| Compound | Symmetry | Functional | Remark | Density of states within about 0.2 eV of the Fermi level [states/eV per atom] | Spin polarisation near the Fermi level [%] | Largest spin moment on one atom [μB] |
|---|---|---|---|---|---|---|
| CoAu5 | Cmmm, orthorhombic | HSE06 hybrid DFT | not the ground state | 0.229 | -8.56 | 2.095 |